Simulation summary

According to r²SCAN, a neutral vacant gallium site in Ga2BAs3 (space group No. 119) (54-atom supercell) has an average outward displacement of the defect's nearest neighbors of -0.219 angstrom and a max. displacement of host atoms of 0.309 angstrom.
At the r²SCAN level, copper at the silver position in AgAsO3 (space group No. 148) (substituted fraction x = 1/8) shows a lattice parameter a of 4.901 angstrom, a cell length c of 17.19 angstrom, an average distance from the dopant site to its 3 nearest neighbors of 1.958 angstrom and a ΔV_atom/V_atom of -0.004 %.
At the PET-OMAD-S (machine-learned potential) level, zirconium at the lanthanum position (4-fold site) in La-Ru-Sn compound La5Ru2Sn (space group No. 69) (substituted fraction x = 1/20) shows a ΔE_sub of 0.46 eV.
According to rev-vdW-DF2, rock-salt lead(II) sulfide has a VRH shear modulus G of 30.98 GPa, an isotropic Young's modulus in the Voigt–Reuss–Hill (VRH) scheme of 77.80 GPa, an elastic constant C11 of 92.18 GPa, an elastic constant C12 of 27.43 GPa, an elastic constant C13 of 39.66 GPa and an elastic constant C33 of 79.97 GPa. When it is measured, the shear modulus is 32.6 GPa (galena), the Young's modulus is 68.95 GPa (polycrystal, resonant ultrasound spectroscopy), the C11 is 127 GPa (rock salt, 300 K) and the C12 is 29.8 GPa (cubic).
According to LDA, a neutral vacant magnesium site (site 2 of 2) in ordered Mg0.5Zn0.5O (space group No. 21) (24 atoms per supercell, pure elements as reference) (remark: doubtful: it includes the strain energy of another functional's geometry) has a formation enthalpy of 8.25 eV.
At the MEAM (force field) level, the (311) surface plane of iridium (Ir) (film thickness 3.5 Å) shows a specific surface energy of 3.03 J m-2.
According to r²SCAN+SOC, magnesium at the gold position in Ni-Au-Sn compound Ni2AuSn4 (space group No. 166) (substituted fraction x = 1/4) has a density of states within about 0.4 eV of the Fermi energy of 0.355 states/eV per atom.
According to GGA-PBEsol, the (001) surface plane of Mg-Co compound Mg4Co (space group No. 15) (film thickness 11.7 Å) has an electron work function of 3.31 eV.
At the GGA-PBEsol level, the (0001) surface of Mg3La (space group P63/mmc) (10.5 Å film) (remark: doubtful) shows a density of states within about 0.2 eV of the Fermi energy of 0.832 states/eV per atom.
At the r²SCAN+D3(BJ) level, a neutral vacant lanthanum site in double perovskite LiLa2RuO6 (40-atom supercell) (remark: not the ground state) shows a calculated largest gap near EF of 0.363 eV and a calculated energy of the lowest unoccupied state relative to the highest occupied state of 0.083 eV.
At the GGA-PBEsol level, the (100) surface plane of HfMn4As2 (hafnium manganese arsenide) (space group No. 136) (film thickness 3.5 Å) (remark: doubtful) shows a mean nearest-neighbour distance of 2.454 angstrom, a slab thickness between the outermost nuclei of 2.970 angstrom and a minimum distance between any two atoms of 2.319 angstrom.
At the LDA level, the (101) surface of BaRh2Ge2 (space group I4/mmm) (11.8 Å film) (remark: doubtful: it includes the strain energy of another functional's geometry) shows a specific surface energy of 1.44 J m-2.
According to r²SCAN+rVV10, rhenium at the niobium position in ilmenite LN (substituted fraction x = 1/8) (remark: doubtful: the run may have ended in a false, metastable or unconverged electronic or spin state) has a calculated energy of the lowest unoccupied state relative to the highest occupied state of 0.000 eV.
At the LDA level, antimony at the sulfur position (next to 3 Ta) in HfTaS2Te2 (space group No. 156) (substituted fraction x = 1/8) shows a density of states within about 0.4 eV of the Fermi energy of 0.415 states/eV per atom.
According to HSE, the (110) surface of CaSn2S3 (space group I4/mmm) (5.7 Å film) has a mean nearest-neighbour distance of 2.611 angstrom, a slab thickness between the outermost nuclei of 2.985 angstrom and a minimum distance between any two atoms of 2.543 angstrom.
According to AM05+SOC, molybdenum at the silicon position (site 1 of 3) in 6H-silicon carbide (with 4.17% molybdenum) (remark: doubtful: the moment doesn't fit the electron count, so bands are partly filled on this k-mesh) has a net spin magnetic moment per cell of 0.938 μB, a maximum site-projected spin moment of 0.698 μB and a maximum on-site orbital magnetic moment (absolute value) of 0.002 μB.